Calculated properties

* short-circuited IrO2(100)/Pca2_1-ZrO2(001)/IrO2(100) heterostructure with each electrode terminated by its O plane, 8 cation planes thick, rutile IrO2 strained to fit the film, single domain, polarization counted from cubic fluorite, polarized from bottom to top, with one O moved from the film's outermost layer into the electrode at the top interface, one per 80 Å², neutral cell, planes counted from the interface that the polarization points away from: r2SCAN+rVV10 (remark: not checked against measurements; an electrode reconstructed; the film didn't stay uniform, so its phase and any polarization are only the starting ones) mean cation Bader charge q_Bader in cation plane 1 2.65 e, mean cation Bader charge q_Bader in cation plane 2 2.68 e, mean cation Bader charge q_Bader in cation plane 3 2.68 e, mean cation Bader charge q_Bader in cation plane 4 2.68 e, mean cation Bader charge q_Bader in cation plane 5 2.68 e, mean cation Bader charge q_Bader in cation plane 6 2.68 e
* Mo at the coincidence interface of Ir(111) with β-Si3N4(0001), one solute atom per 1.60 nm², matched at 25:3 surface cells, rotated by 30°, Si3N4 strained by 3.2% and 3.2%: RPBE (remark: the same calculation in r2SCAN missed its lab check; an idealized interface, with no sites tried inside the Si3N4; the fracture surfaces are metastable) Rice-Wang change in work of separation per solute atom, solute on the Ir fracture surface (negative if embrittling) 0.03 eV